Computed values

| Compound | Space group | Theory | Remark | Result |
|---|---|---|---|---|
| Y6Ni2Bi | Immm, no. 71 | r²SCAN | - | mean interband ε2 from 800 to 2500 nm 35 |
| Ag2V3PoS6 | P-62m, no. 189 | r²SCAN | - | electrons per atom (filled shells, S 3p) 4.5; band centre from the valence band top (filled shells, S 3p) -4.00 eV |
| LaNiZn2 | R3m, no. 160 | r²SCAN | - | width of hyperbolic range 0.00 eV; mean interband ε2 from 800 to 2500 nm 44 |
| Ba2GaZrSe5 | Cmc21 | r2SCAN+rVV10 | - | formation energy -1.7 eV per atom |
| NaMoP2O7 | P21/c, no. 14 | r2SCAN+U | Some of its fitted couplings may be false, so none of these values can be relied on | Neel temperature 2.4 K; mean field temperature 4.1 K; Curie Weiss temperature -3.1 K; magnon bandwidth 0.91 meV; fastest magnon speed 0.29 km/s |
| K2Sc2ZrTe6 | C2/m, no. 12 | HSE06 | - | calculated least direct gap 1.52 eV; calculated band gap with spin-orbit coupling 0.66 eV; calculated least direct gap with spin-orbit coupling 1.17 eV |
| CaY2Ge2 | P4/mbm, no. 127 | r²SCAN | - | states at the Fermi level per eV per atom of its element (Ca 3d) 0.20; states at the Fermi level per eV per atom of its element (Y 4d) 0.45; states at the Fermi level per eV per atom of its element (Ge 4s) 0.008; states at the Fermi level per eV per atom of its element (Ge 4p) 0.11 |
| KCeVCl6 | P-31c, no. 163 | r2SCAN+U+rVV10 shifted to the HSE06 gap | - | refractive index at long wavelengths 1.64; electronic permittivity 2.68; refractive index at 589 nm 1.66; birefringence at long wavelengths 0.038; birefringence at 589 nm 0.043; Abbe number 48 |
| Sr3Ir4Ga4 | I-43m | r²SCAN | - | states at Fermi level with spin-orbit coupling 0.52 per eV per atom |
| ScZrCSe | P63mc, no. 186 | r²SCAN | - | colour CIELAB (L*) 69; colour CIELAB (a*) -5; colour CIELAB (b*) 0.00; colour CIELAB (C*) 5 |
| C2H6O2N4 | P21/c, no. 14 | r2SCAN+rVV10 | - | nearest neighbours (H–N) 1.02 Å; nearest neighbours (C–O) 1.23 Å |
| Ca2As2Te | I4/mmm | r2SCAN+rVV10 | - | interband ε2 (0.5 eV) 2.0; interband ε2 (0.75 eV) 12; interband ε2 (1 eV) 8.4; interband ε2 (1.25 eV) 4.4; interband ε2 (1.5 eV) 2.2; interband ε2 (2 eV) 0.97 |